Calculated properties

We ran rVV10 on Bi2PTe3 (Cm) and found that its density of states N(E) averaged over approximately E$_{F}$ ± 0.4 eV is 0.207 states/eV per atom.
When As2 Ga3 P1 (#12) (C2/m ordering, 50% unlike pairs) is calculated with optB88-vdW, the density of states N(E) averaged over approximately E$_{F}$ ± 0.4 eV is 0.461 states/eV per atom.
We ran HSE06 hybrid DFT on SrLa3Mg4 (Cmmm) and found that its density of states N(E) averaged over approximately E$_{F}$ ± 0.4 eV is 0.865 states/eV per atom.
When Ba3 Mn1 O6 Sb2 (#164) (pressure: 9 GPa) is calculated with r2SCAN meta-GGA, the density of states N(E) averaged over approximately E$_{F}$ ± 0.4 eV is 0.154 states/eV per atom, the spin polarisation of the electronic states near the Fermi level is 31.35 % and the largest local magnetic moment (spin contribution) is 4.251 μB.
We ran HSE06 hybrid DFT on SrCaPd2CuGe3 (P1) (-1% uniaxial strain along [001]) and found that its density of states N(E) averaged over approximately E$_{F}$ ± 0.4 eV is 0.384 states/eV per atom, its elastic strain energy is 0.337 meV/atom and its applied uniaxial stress (σ > 0 for tension) is -0.571 GPa.
When Pt3Rh2Al (Cmmm) (on the lattice of Pt3Cu2Al) is calculated with HISS, the density of states N(E) averaged over approximately E$_{F}$ ± 0.4 eV is 0.719 states/eV per atom.
When the Bi-Ni-Cu-Sn compound BiNi$_{8}$CuSn$_{2}$ (#156) is calculated with SCAN+rVV10, the density of states N(E) averaged over approximately E$_{F}$ ± 0.4 eV is 0.730 states/eV per atom.
When yttrium iridium telluride (Y$_{7}$Ir$_{2}$Te$_{2}$) (#44) is calculated with DFT (PBEsol), the density of states N(E) averaged over approximately E$_{F}$ ± 0.4 eV is 0.808 states/eV per atom.
When the Ru-Rh-Ni-Al compound Ru$_{4}$Rh$_{2}$NiAl$_{7}$ (#12) (pressure: 6 GPa) is calculated with r2SCAN meta-GGA, the density of states N(E) averaged over approximately E$_{F}$ ± 0.4 eV is 0.274 states/eV per atom.
We ran DFT (PBEsol) on Se7 Sn4 Te1 Zn4 (#156) and found that its density of states N(E) averaged over approximately E$_{F}$ ± 0.4 eV is 0.223 states/eV per atom.
We ran rev-vdW-DF2 on As2 B7 In1 P6 (#156) and found that its density of states N(E) averaged over approximately E$_{F}$ ± 0.4 eV is 0.116 states/eV per atom.
When C3 Si1 W8 (#166) is calculated with DFT (PBEsol), the density of states N(E) averaged over approximately E$_{F}$ ± 0.4 eV is 0.595 states/eV per atom.
We ran DFT-LDA on NbCu2CoAl2 (Pmma) (+1% uniaxial strain along [010]) and found that its density of states N(E) averaged over approximately E$_{F}$ ± 0.4 eV is 0.556 states/eV per atom, its elastic strain energy is 0.289 meV/atom and its applied uniaxial stress (σ > 0 for tension) is 0.773 GPa.
When Ir2CoPtSi2 (P3m1) is calculated with HSE06 hybrid DFT, the density of states N(E) averaged over approximately E$_{F}$ ± 0.4 eV is 0.251 states/eV per atom, the spin polarisation of the electronic states near the Fermi level is -19.84 % and the largest local magnetic moment (spin contribution) is 2.152 μB.
When the Mg-Rh-Pt compound Mg$_{6}$RhPt$_{5}$ (#65) (ε = -4.5% along [010], all other strain components zero) is calculated with LDA (VWN), the density of states N(E) averaged over approximately E$_{F}$ ± 0.4 eV is 0.239 states/eV per atom.
When As1 Sb2 Te1 (#10) (P2/m ordering, 67% unlike pairs) is calculated with DFT (PBEsol), the density of states N(E) averaged over approximately E$_{F}$ ± 0.4 eV is 0.560 states/eV per atom and the energy relative to the R$\bar{3}$m ordering is 58.64 meV/atom.
When hafnium tungsten vanadium oxide (HfW$_{2}$VO$_{8}$) (#21) (lattice fixed to that of HfTi$_{2}$VO$_{8}$) is calculated with SCAN, the density of states N(E) averaged over approximately E$_{F}$ ± 0.4 eV is 0.512 states/eV per atom, the spin polarisation of the electronic states near the Fermi level is 3.70 % and the largest local magnetic moment (spin contribution) is 2.283 μB.
We ran r2SCAN meta-GGA on the Ta-Co-Ni-Al compound Ta$_{8}$Co$_{3}$NiAl$_{12}$ (#166) (pressure: 7.5 GPa) and found that its density of states N(E) averaged over approximately E$_{F}$ ± 0.4 eV is 0.674 states/eV per atom.
We ran DFT (PBEsol) on Al2 Cd1 Cu4 Te8 Zn1 (#38) (+1% equibiaxial strain in (001), other strain components zero) and found that its density of states N(E) averaged over approximately E$_{F}$ ± 0.4 eV is 0.468 states/eV per atom, its elastic strain energy is 1.896 meV/atom and its average of the two in-plane principal stresses (tension taken as positive) is 1.098 GPa.
When tantalum iron phosphide (Ta$_{4}$FeP) (#124) (-1.2% (001) biaxial strain) is calculated with SOGGA, the density of states N(E) averaged over approximately E$_{F}$ ± 0.4 eV is 0.823 states/eV per atom.
When LuMn6Se8 (Fm-3m) is calculated with PBEsol+SOC (remark: not the ground state), the density of states N(E) averaged over approximately E$_{F}$ ± 0.4 eV is 0.904 states/eV per atom, the largest local magnetic moment (spin contribution) is 3.890 μB and the highest atom-resolved orbital moment m$_{L}$ in absolute value is 0.063 μB.
When cobalt gallium germanide (CoGaGe) (#62) (-2.25% (001) biaxial strain) is calculated with r2SCAN meta-GGA, the density of states N(E) averaged over approximately E$_{F}$ ± 0.4 eV is 0.546 states/eV per atom, the elastic strain energy is 8.628 meV/atom and the average of the two in-plane principal stresses (tension taken as positive) is -4.784 GPa.
When the Fe-Ru-Zn compound Fe$_{2}$Ru$_{9}$Zn (#123) is calculated with rMS-RPBEl, the density of states N(E) averaged over approximately E$_{F}$ ± 0.4 eV is 1.110 states/eV per atom, the spin polarisation of the electronic states near the Fermi level is 4.10 % and the largest local magnetic moment (spin contribution) is 2.201 μB.
We ran HISS on V11Co (Immm) (-1.2% uniaxial strain along [001]) and found that its density of states N(E) averaged over approximately E$_{F}$ ± 0.4 eV is 0.899 states/eV per atom.